Crystal; Symmetry; Case; Theory; Remark; Magnetic moment [μB/atom]
Pt4Ni3Ga; I4/mmm; (100) surface, 7.7 Å film; PBEsol; -; 0.27
orthorhombic Cr2Te2BrI; Pmm2, #25; -; r2SCAN+rVV10; -; 1.02
tetragonal MnAgZn; P4/nmm, #129; (100) facet, 6.9 Å thick; PBEsol; doubtful; 0.30
tetragonal Sr2MnReSi2; P-4m2, #115; -; N12; -; 0.40